compound & space group & functional & calculated band gap [eV] \\
\hline
Sn$_{8}$Zn$_{4}$Cd$_{3}$WSb$_{16}$ & I$\bar{4}$, tetragonal & HSE06 & 0.18 \\
Gd24Ga7AlO48 & Cm & HSE06 & 5.35 \\
Na$_{2}$KBN$_{2}$ & I4/mmm, tetragonal & HSE06 & 3.15 \\
AuHg$_{7}$Ag$_{16}$Ge$_{8}$O$_{32}$ & P1, triclinic & HSE06 & 1.02 \\